First-principles data

## tetragonal CuAlBr4 (copper(I) tetrabromoaluminate) (P-42c, #112), bromine self-interstitial
r²SCAN+rVV10 with HSE06 band edges results
acceptor level (0/−) above E_v: 1.75 eV
acceptor level (0/−) below E_c: 2.23 eV

## triclinic MgVF6(0 1 1) slab (P-1, #2), terminated by F over 2 F, from the bulk band edges
hybrid DFT (HSE06) results
E_vac − E_VBM: 9.47 eV

## trigonal Sc2CF2 (P-3m1, #164), magnesium substituting for scandium
hybrid DFT (HSE06) results
acceptor level (0/−) above E_v: 0.46 eV
acceptor level (0/−) below E_c: 1.39 eV

## sulvanite Cu3NbS4 (P-43m), Ti on Nb's site
r²SCAN with HSE06 band edges results
unpaired electron count at charge 0: 1
unpaired electron count at charge -1: 0.00

## orthorhombic Ba3Rh (Cmcm, #63)
r²SCAN+rVV10 results
computed VBM–CBM gap: 0.00 eV

## orthorhombic La3Sn5 (Cmcm, #63), neutral lanthanum monovacancy, site 4c at 0 0.14 0.25, La-rich
DFT (r2SCAN) results
E_f: 2.49 eV

## SrCu2SiS4 (I-42m), (001) surface, ending in half a plane of Cu over 2 S
DFT (r2SCAN) results
Δz of surface Cu (positive away from the slab center): -0.87 Å

## cubic CoSbS (cobalt antimony sulfide) (P2_13, #198), (1 1 0) surface, terminated by a half layer of S over Co, from the bulk band edges
hybrid DFT (HSE06) results
CBM depth below vacuum: 4.09 eV